Calculated properties

When the (0 0 1) face of Ge1 Mg2 P4 Sn1 [No. 82] (terminated by a half layer of P, with MgSn beneath, from the bulk band edges) is calculated with HSE, the E_vac − E_CBM is 3.62 eV.
When the (1 1 0) face of trirutile Cr₂WO₆ (terminated by 3 O, with Cr₄W₂O₆ beneath, from the bulk band edges) is calculated with r²SCAN+U, the E_vac − E_CBM is 5.41 eV.
We ran HSE on the (1 1 1) face of TiSi2-type RuAl₂ (Al-terminated, with Al and Ru beneath, from the bulk band edges) and found that its E_vac − E_CBM is 3.26 eV.
We ran r²SCAN+U on the (010) surface of AlVW2O8 [P2/c] (ending in 4 O over AlV, from the bulk band edges) and found that its E_vac − E_CBM is 3.60 eV.
When the (10-11) face of Ba2 H1 N1 [No. 166] (terminated by a half layer of H, with Ba beneath, from the bulk band edges) is calculated with r²SCAN, the E_vac − E_CBM is 0.76 eV.
We ran HSE on the (0 1 0) face of Ag1 B1 Se2 [No. 15] (terminated by 2 Se, with Ag beneath, from the bulk band edges) and found that its E_vac − E_CBM is 3.69 eV.
We ran r²SCAN+rVV10 on the (1 0 0) face of Rb₃BiSe₃ (rubidium bismuth selenide) [No. 198] (Se-terminated, with Rb beneath, from the bulk band edges) and found that its E_vac − E_CBM is 1.95 eV.
When the (10-10) face of Dy₃CoGaSe₇ (dysprosium cobalt gallium selenide) [No. 173] (terminated by a half layer of Co, with Se, Se, Se, Dy, Dy, Se, GaSe, Dy, Se, Se, Se, Se, Dy, GaSe, Se, Dy, Dy, Se, Se, Se and 2 Co beneath, from the bulk band edges) is calculated with HSE (remark: 4f levels left out), the E_vac − E_CBM is 3.73 eV.
When the (3 1 1) face of AuInCr₄S₈ (gold indium chromium sulfide) [No. 216] (terminated by a half layer of S, with Cr, 2 S, S, S and Au beneath, from the bulk band edges) is calculated with HSE, the E_vac − E_CBM is 5.39 eV.
We ran r²SCAN on the (1 1 0) face of As2 Cu1 O6 [No. 15] (terminated by O (out of AsO), with As (out of AsO) and 2 O beneath, from the bulk band edges) and found that its E_vac − E_CBM is 7.39 eV.
We ran HSE on the (1 0 -2) face of KHC₂O₄ [No. 14] (K-terminated, with HCO₃ beneath, from the bulk band edges) and found that its E_vac − E_CBM is 2.39 eV.
We ran HSE on the (11-20) face of Br6 Eu4 O1 [No. 186] (terminated by Br (out of EuBr₂), with EuBr (out of EuBr₂) and Eu₂OBr₂ beneath, from the bulk band edges) and found that its E_vac − E_CBM is 1.92 eV.
When the (1 0 1) face of Ca1 F1 Sb1 Zn1 [No. 129] (Sb-terminated, with ZnF beneath, from the bulk band edges) is calculated with r²SCAN, the E_vac − E_CBM is 3.88 eV.
When the (11-20) face of LiNbO3-type NiTiO₃ (O-terminated, with O and O beneath, from the bulk band edges) is calculated with HSE, the E_vac − E_CBM is 3.79 eV.
When the (0 1 0) face of Ba₂LaInTe₅ (barium lanthanum indium telluride) [No. 36] (LaTe-terminated, with Te beneath, from the bulk band edges) is calculated with HSE, the E_vac − E_CBM is 3.81 eV.
When the (1 1 -1) face of La₂W₃O₁₂ (lanthanum tungsten oxide) [No. 15] (terminated by a half layer of O, with O, O, WO, a half layer of O and La beneath, from the bulk band edges) is calculated with r²SCAN, the E_vac − E_CBM is 4.49 eV.
We ran r²SCAN+rVV10 on the (1 1 1) face of UH₈C₁₄O₆ [No. 12] (O-terminated, with H beneath, from the bulk band edges) and found that its E_vac − E_CBM is 4.95 eV.
When the (1 1 0) face of ZnCoPdO₄ (zinc cobalt palladium oxide) [No. 74] (Zn-terminated, with CoPdO₄ beneath, from the bulk band edges) is calculated with r²SCAN, the E_vac − E_CBM is 4.60 eV.
When the (1 2 0) face of F1 Nb1 O7 Ta2 [No. 65] (O-terminated, with TaO beneath, from the bulk band edges) is calculated with r²SCAN, the E_vac − E_CBM is 4.71 eV.
When the (0001) surface of Rb2Mo3O9(SeO3) [P63] (ending in Rb over 3 O, from the bulk band edges) is calculated with r²SCAN, the E_vac − E_CBM is 3.62 eV.
We ran r²SCAN on the (02-21) face of Sr₄RhO₆ (strontium rhodium oxide) [No. 167] (O-terminated, with O, Sr₂O (out of Sr₂O₂) and O beneath, from the bulk band edges) and found that its E_vac − E_CBM is 3.77 eV.
When the (1 0 0) face of SrCu₂O₂ (strontium copper oxide) [No. 141] (terminated by a half layer of Cu, with SrCuO₂ beneath, from the bulk band edges) is calculated with r²SCAN, the E_vac − E_CBM is 1.63 eV.
We ran HSE on the (11-20) face of BaSrAs₂ (barium strontium arsenide) [No. 189] (terminated by a half layer of Sr, with 2 Ba beneath, from the bulk band edges) and found that its E_vac − E_CBM is 1.91 eV.
We ran HSE on the (1 0 0) face of Al₂TiO₅ (aluminum titanium oxide) [No. 36] (Al₂TiO₅-terminated, with Al₂TiO₅ beneath, from the bulk band edges) and found that its E_vac − E_CBM is 2.84 eV.